Simulation summary

[r2SCAN meta-GGA] La2IrSn2 in C2/m, 193Ir Mössbauer spectroscopy: quadrupole splitting (Ir) = 2.40 mm/s, field gradient Vzz (Ir) = 15.5 ×10²¹ V/m², field gradient's asymmetry (Ir) = 0.12
[r2SCAN meta-GGA] Ni2RhIr in I-4m2, 193Ir Mössbauer spectroscopy: quadrupole splitting (Ir) = 0.13 mm/s, field gradient Vzz (Ir) = 0.82 ×10²¹ V/m², field gradient's asymmetry (Ir) = 0.26
[r2SCAN meta-GGA] Cu8Au2Ge in C2/m, 197Au Mössbauer spectroscopy: quadrupole splitting (Au) = 1.42 mm/s, field gradient Vzz (Au) = 13.4 ×10²¹ V/m², field gradient's asymmetry (Au) = 0.16
[r2SCAN meta-GGA] LaNi3AuGa in P2/m, 197Au Mössbauer spectrum: quadrupole splitting (Au) = -2.84 mm/s, field gradient Vzz (Au) = -24.4 ×10²¹ V/m², field gradient's asymmetry (Au) = 0.78
[r2SCAN meta-GGA] AgAuZn14 in Amm2, 197Au Mössbauer spectrum: quadrupole splitting (Au) = -0.41 mm/s, field gradient Vzz (Au) = -3.55 ×10²¹ V/m², field gradient's asymmetry (Au) = 0.75
[r2SCAN meta-GGA] LaAuZn2In in I-4m2, 197Au Mössbauer spectrum: quadrupole splitting (Au) = -1.01 mm/s, field gradient Vzz (Au) = -9.49 ×10²¹ V/m², field gradient's asymmetry (Au) = 0.00
[r2SCAN meta-GGA] Y4RuIr2 in R-3m, 193Ir Mössbauer spectroscopy: quadrupole splitting (Ir) = -0.34 mm/s, field gradient Vzz (Ir) = -2.23 ×10²¹ V/m², field gradient's asymmetry (Ir) = 0.00
[r2SCAN meta-GGA] AuAlS2 in Cc, 197Au Mössbauer spectroscopy: quadrupole splitting (Au) = -4.96 mm/s, field gradient Vzz (Au) = -45.7 ×10²¹ V/m², field gradient's asymmetry (Au) = 0.37
[r2SCAN meta-GGA] BaMg2Au in Cmcm, 197Au Mössbauer spectroscopy: quadrupole splitting (Au) = 3.03 mm/s, field gradient Vzz (Au) = 26.8 ×10²¹ V/m², field gradient's asymmetry (Au) = 0.64
[r2SCAN meta-GGA] Mg3Ir3Ga2B in P-62m, 193Ir Mössbauer spectroscopy: quadrupole splitting (Ir) = 2.24 mm/s, field gradient Vzz (Ir) = 14.3 ×10²¹ V/m², field gradient's asymmetry (Ir) = 0.29
[r2SCAN meta-GGA] LiAc2IrO6 in P21/c, 193Ir Mössbauer spectroscopy: quadrupole splitting (Ir) = 3.80 mm/s, field gradient Vzz (Ir) = 21.8 ×10²¹ V/m², field gradient's asymmetry (Ir) = 0.92
[r2SCAN meta-GGA] NiAuBi2 in P-3m1, 197Au Mössbauer spectroscopy: quadrupole splitting (Au) = -1.96 mm/s, field gradient Vzz (Au) = -18.5 ×10²¹ V/m², field gradient's asymmetry (Au) = 0.00
[r2SCAN meta-GGA] Ti2Ir2Au in P4/mbm, 197Au Mössbauer spectroscopy: quadrupole splitting (Au) = 1.87 mm/s, field gradient Vzz (Au) = 17.6 ×10²¹ V/m², field gradient's asymmetry (Au) = 0.00
[r2SCAN meta-GGA] Mg2CoIrP2 in Ibam, 193Ir Mössbauer spectrum: quadrupole splitting (Ir) = -0.29 mm/s, field gradient Vzz (Ir) = -1.66 ×10²¹ V/m², field gradient's asymmetry (Ir) = 0.93
[r2SCAN meta-GGA] EuIr3Ge7 in R-3c, 193Ir Mössbauer spectroscopy: quadrupole splitting (Ir) = 1.40 mm/s, field gradient Vzz (Ir) = 8.36 ×10²¹ V/m², field gradient's asymmetry (Ir) = 0.72
[r2SCAN meta-GGA] HfAuZn in P63/mmc, 197Au Mössbauer spectroscopy: quadrupole splitting (Au) = 3.37 mm/s, field gradient Vzz (Au) = 31.8 ×10²¹ V/m², field gradient's asymmetry (Au) = 0.00